DFT results

r2SCAN+U predicts that TlV2O5 (P21/c) has a shear modulus of 15 GPa and a Young's modulus of 37 GPa.